Calculations on BaBi2 (C2/m) with MACE-MPA-0 (machine-learned potential) (remark: without LO-TO splitting) yield a highest zone-center phonon frequency of 93 cm-1.
With MACE-MPA-0 (machine-learned potential), we obtain for ReFeRhGe (F-43m) (remark: without LO-TO splitting) a highest zone-center phonon frequency of 172 cm-1.